Simulation summary

Task: estimate the HSE06 result for AuCuSb (gold copper antimonide) in #216 (remark: without LO-TO splitting).
Answer: ω_max(Γ) 146 cm⁻¹

Q: What does HSE06 give for Ni₄HgSb (nickel mercury antimonide) in #12?
A: The bulk modulus is 156 GPa.

Q: What does optB88-vdW give for MgHg₂SSe₂ in #71?
A: The mean density of states in a window of roughly ±0.2 eV centred on EF is 0.317 states/eV per atom.

Task: estimate the PET-OMat-S (machine-learned potential) result for HfTiMnAu intermetallic in #99.
Answer: elastic tensor component C44 34.25 GPa, ν (Hill average) 0.374, longitudinal sound speed in the polycrystalline material 4.089 km s⁻¹, vt (polycrystal) 1.835 km s⁻¹ and Debye temperature from elastic constants 242.7 K

Task: estimate the RPA@r2SCAN result for HfTeH₂ in #160.
Answer: ΔEf -0.54 eV atom⁻¹

Task: estimate the PBEsol result for MgBeZn₂Te₄ (magnesium beryllium zinc telluride) in #160.
Answer: average volume per atom 27.7 Å³/atom

Task: estimate the HSE06 result for CdSbP in #5.
Answer: calculated min. direct gap 1.356 eV

Task: estimate the PET-OMAD-S+D3(BJ) (machine-learned potential) result for GaAlSe₂ (gallium aluminum selenide) in #187.
Answer: GH 22.93 GPa, VRH Young's modulus 57.45 GPa, elastic tensor component C11 95.09 GPa, elastic tensor component C12 29.46 GPa, elastic tensor component C13 14.65 GPa and elastic tensor component C33 56.70 GPa